Computed values

NiNb2N4 in Pmc21 was studied in r2SCAN, where its calculated band gap E$_g$ equals 1.03 eV.
Fe$_8$Ge$_2$Si$_9$ in No. 123 (non-spin-polarized) was studied in r2SCAN, where its calculated band gap E$_g$ equals 0.00 eV.